When a Ga atom (with a share of the trapped electrons; neighbours O at 1.82, 1.91, 2.02 and 2.03 Å; nearest metal In at 2.85 Å; 1.67 Å from the defect) at an O vacancy (charge 0; the missing O was bonded to 1 In, 1 Ga and 2 Zn; nearest metals Ga at 1.7 Å, In at 1.8 Å, Zn at 1.9 Å, Zn at 2.8 Å and Zn at 2.9 Å) in amorphous indium gallium zinc oxide with an atomic ratio of In:Ga:Zn = 5:1:6 is calculated with DFT (r2SCAN) (remark: such values missed their lab check; a learned potential made the glass), the NQCC C_Q for Ga-71 is -10.2 MHz and the η$_Q$ is 0.53.

When a Ga atom (bonded to 5 O at 1.87 to 2.16 Å) in amorphous indium gallium zinc oxide with an atomic ratio of In:Ga:Zn = 3:1:1 (quenched, defect-free, sample ID 4) is calculated with r2SCAN with semicore states (remark: such values missed their lab check; a learned potential made the glass), the NQCC C_Q for Ga-71 is -15.3 MHz.

We ran HSE06 on r2SCAN geometries on a Ga atom (bonded to 5 O; to 4 O without the defect; 2.54 Å from the defect) at interstitial H (charge -1; as a hydroxyl; nearest metals Ga at 2.5 Å, In at 2.6 Å, In at 2.9 Å, Ga at 2.9 Å and In at 3.0 Å) in InGaZnO$_4$ (amorphous, low density, 5.24 g/cm³) (remark: such values missed their lab check; a learned potential made the glass; metals trap two of the electrons, and in HSE06 such forms are almost never as stable as charge +1; includes a lasting rearrangement of the glass; the sign means little, as η is near 1) and found that its NQCC C_Q for Ga-71 is 20.6 MHz.

We ran DFT (r2SCAN) on a Ga atom (bonded to 5 O; 2.52 Å from the defect) at an O vacancy holding two H (charge +2; as one H on metal and a hydroxyl; the missing O was bonded to 3 Ga; nearest metals Ga at 1.8 Å, Ga at 1.9 Å, Ga at 2.2 Å, Ga at 2.8 Å and Ga at 2.9 Å) in amorphous Ga2O3 (remark: such values missed their lab check; a learned potential made the glass) and found that its NQCC C_Q for Ga-71 is 10.5 MHz and its η$_Q$ is 0.61.

We ran HSE06 on r2SCAN geometries on a Ga atom (bonded to 4 O; 3.95 Å from the defect) at an O vacancy (charge +2; the missing O was bonded to 3 In; nearest metals In at 2.1 Å, In at 2.2 Å, In at 2.6 Å, In at 2.7 Å and Zn at 3.6 Å) in amorphous indium gallium zinc oxide with an atomic ratio of In:Ga:Zn = 3:1:2 (remark: such values missed their lab check; a learned potential made the glass) and found that its NQCC C_Q for Ga-71 is -18.9 MHz.

When a Ga atom (bonded to 4 O at 1.81 to 1.90 Å) in amorphous In-Ga-Zn oxide (In:Ga:Zn = 4:2:3) (defect-free, quenched sample 6) is calculated with r2SCAN with semicore states (remark: such values missed their lab check; a learned potential made the glass; the sign means little, as η is near 1), the NQCC C_Q for Ga-71 is -21.0 MHz.

We ran r2SCAN with semicore states on a Ga atom (bonded to 4 O at 1.77 to 1.88 Å) (the higher in coupling of 2 such) in amorphous Ga-Zn-O with Ga:Zn = 5:1 (quenched, defect-free, sample ID 2) (remark: such values missed their lab check; a learned potential made the glass) and found that its NQCC C_Q for Ga-71 is -22.5 MHz.

We ran HSE06 on r2SCAN geometries on a Ga atom (bonded to 5 O; 3.87 Å from the defect) at an O vacancy holding one H (charge +1; as H on metal; the missing O was bonded to 1 In and 2 Ga; nearest metals Ga at 1.9 Å, In at 2.0 Å, Ga at 2.9 Å, In at 3.1 Å and Zn at 3.3 Å) in amorphous indium gallium zinc oxide with an atomic ratio of In:Ga:Zn = 1:2:1 (remark: such values missed their lab check; a learned potential made the glass; includes a lasting rearrangement of the glass) and found that its NQCC C_Q for Ga-71 is 24.1 MHz.

We ran LAK on r2SCAN geometries on a Ga atom (bonded to 4 O at 1.81 to 1.92 Å) in amorphous Ga-Zn-O with Ga:Zn = 1:2 (quenched, defect-free, sample ID 2) (remark: such values missed their lab check; a learned potential made the glass) and found that its NQCC C_Q for Ga-71 is 21.9 MHz.

We ran HSE06 on r2SCAN geometries on a Ga atom (bonded to 4 O; 3.14 Å from the defect) at an O vacancy (charge +2; the missing O was bonded to 3 Ga; nearest metals Ga at 2.0 Å, Ga at 2.2 Å, Ga at 2.4 Å, Zn at 3.1 Å and Ga at 3.1 Å) in amorphous Ga-Zn-O with Ga:Zn = 2:1 (remark: such values missed their lab check; a learned potential made the glass) and found that its NQCC C_Q for Ga-71 is 17.8 MHz.

We ran LAK on r2SCAN geometries on a Ga atom (bonded to 4 O at 1.83 to 1.90 Å) (the higher in coupling of 2 such) in amorphous indium gallium zinc oxide with an atomic ratio of In:Ga:Zn = 1:1:2 (quenched, defect-free, sample ID 5) (remark: such values missed their lab check; a learned potential made the glass; the sign means little, as η is near 1) and found that its NQCC C_Q for Ga-71 is 10.9 MHz.

We ran LAK on r2SCAN geometries on a Ga atom (bonded to 5 O at 1.88 to 2.03 Å) in amorphous In-Ga-Zn oxide (In:Ga:Zn = 2:3:1) (defect-free, quenched sample 1) (remark: such values missed their lab check; a learned potential made the glass; the sign means little, as η is near 1) and found that its NQCC C_Q for Ga-71 is 11.0 MHz.